Computed values

When the (112̄0) wurtzite InN surface (space group No. 186) (3.5 Å thick film) is calculated with GGA-PBEsol, the surface energy is 1.23 J/m2.
We ran r2SCAN+D4 on the (112̄0) CaIn₂P₂ surface (space group No. 194) (4.0 Å thick film) (remark: doubtful: it includes the strain energy of another functional's geometry) and found that its surface energy is 0.80 J/m2.
When the (001) surface of RuO2 (space group P42/mnm) (6.2 Å film) is calculated with GGA-PBEsol, the surface energy is 1.96 J/m2.
We ran MACE-MPA-0 (machine-learned potential) on the (001) Mg₂Ag₅ surface (space group No. 12) (13.2 Å thick film) and found that its surface energy is 0.92 J/m2.
When the (001) bct In surface (9.1 Å thick film) is calculated with CHGNet 0.3.0 (machine-learned potential), the surface energy is 0.11 J/m2. When In (I4/mmm) is measured, the mean surface energy is 0.63 J/m² (generally measured just below the melting point).
When the (010) surface plane of baddeleyite (ZrO₂) (5.2 Å thick film) is calculated with DFT-LDA (remark: doubtful: it includes the strain energy of another functional's geometry), the surface energy is 2.58 J/m2. Experimentally, ZrO2 (monoclinic, P21/c) has a mean surface energy of 1.9 J/m² (surface enthalpy, derived from experimental data).
We ran r²SCAN on the (001) orthorhombic BaCl₂ surface (4.7 Å thick film) (remark: doubtful: it includes the strain energy of another functional's geometry) and found that its surface energy is 0.23 J/m2.
We ran GGA-PBEsol on the (110) V₅S₄ surface (space group No. 87) (12.5 Å thick film) and found that its surface energy is 1.08 J/m2.